First-principles data

Ga6 S1 Se3 Te2, atomically thin sheet by DFT (r2SCAN) (remark: doubtful) -> IP 5.79 eV
MgCd3Se2S2 [Pm] by DFT (PBEsol) -> cell volume per atom 25.8 Å³ per atom